Simulation summary

Q: What does optB88-vdW//rev-vdW-DF2 give for the reaction Ti(N(CH3)2)3(Cp)* + H* → Ti(N(CH3)2)3* + CpH* on Al-terminated Al3Ti(110) (remark: the same calculation in rev-vdW-DF2 missed its lab check; only an estimate, as no saddle converged)?
A: The reaction barrier referenced to the separately adsorbed reactants is 1.79 eV.